Simulation summary

Ba1 Mg1 Si2 Zn1 (I-4m2, No. 119) by r²SCAN -> N(E_F) 0.14 per eV per atom
La1 Zr5 (P-6m2, No. 187) by r²SCAN -> N(E_F) 0.93 per eV per atom
Ca2Sn2Bi3 (C2/m) by r²SCAN+rVV10 -> N(E_F) 0.24 per eV per atom
C5 Ta5 Zr1 (C2/m, No. 12) by r²SCAN -> N(E_F) 0.29 per eV per atom
Ge4 Ni4 Pr3 (Immm, No. 71) by r²SCAN -> N(E_F) 0.72 per eV per atom
Zr2V4Ga3C3 (C2/c) by r²SCAN -> N(E_F) 0.46 per eV per atom
Y2SnP (R-3m) by r²SCAN+rVV10 -> N(E_F) 0.31 per eV per atom
BaSrZn2Ga2 (P-3m1) by r²SCAN -> N(E_F) 0.48 per eV per atom
Ga6 Ir1 Sr1 (P4/mmm, No. 123) by r²SCAN -> N(E_F) 0.33 per eV per atom
As1 Cu1 Hf1 Si1 (P4/nmm, No. 129) by r²SCAN -> N(E_F) 0.15 per eV per atom
LaCoAl4 (Cmcm) by r²SCAN -> N(E_F) 0.37 per eV per atom
Ba1 Ni2 Si2 (Cmcm, No. 63) by r²SCAN -> N(E_F) 0.31 per eV per atom
C2 La2 Se1 (C2/c, No. 15) by r²SCAN -> N(E_F) 0.27 per eV per atom
Co1 Cu1 Sb1 (P4/nmm, No. 129) by r²SCAN -> N(E_F) 0.35 per eV per atom
Al1 Mo2 V2 (C2/m, No. 12) by r²SCAN -> N(E_F) 0.95 per eV per atom
Au4 Ba1 Sn4 (C2/m, No. 12) by r²SCAN -> N(E_F) 0.44 per eV per atom
La5 Mg1 Y4 (P4/mmm, No. 123) by r²SCAN -> N(E_F) 0.93 per eV per atom
Mg3 Pt4 Si2 (C2/m, No. 12) by r²SCAN -> N(E_F) 0.26 per eV per atom
Ga1 Nb5 Si2 (I4/mcm, No. 140) by r²SCAN -> N(E_F) 0.64 per eV per atom
Ba3 Ge2 In2 (Immm, No. 71) by r²SCAN -> N(E_F) 0.36 per eV per atom
Cr2 Fe1 Ir6 (Fmmm, No. 69) by r²SCAN -> N(E_F) 0.73 per eV per atom
Ca1 In2 Pd2 (P4/nmm, No. 129) by r²SCAN -> N(E_F) 0.45 per eV per atom
Ni6Zn2B (Fm-3m) by r²SCAN -> N(E_F) 0.84 per eV per atom
Sc3Rh2In (P4/mmm) by r²SCAN -> N(E_F) 0.44 per eV per atom
Co1 Cu1 Y2 (P2₁/m, No. 11) by r²SCAN -> N(E_F) 0.71 per eV per atom
C3 N1 S4 Sc8 (R-3m, No. 166) by r²SCAN -> N(E_F) 0.15 per eV per atom
Co2 Ge1 La1 (P6₃/mmc, No. 194) by r²SCAN -> N(E_F) 0.86 per eV per atom
Co1 Mg1 Y4 (F-43m, No. 216) by r²SCAN -> N(E_F) 0.85 per eV per atom
Mg1 Mo1 Ti2 (P4/mmm, No. 123) by r²SCAN -> N(E_F) 0.88 per eV per atom
Ga1 Sn2 Sr8 (C2/m, No. 12) by r²SCAN -> N(E_F) 0.38 per eV per atom
La5Ni6 (Cmmm) by r²SCAN -> N(E_F) 0.88 per eV per atom
Ga3 Ir4 Mn1 (Pmmm, No. 47) by r²SCAN -> N(E_F) 0.19 per eV per atom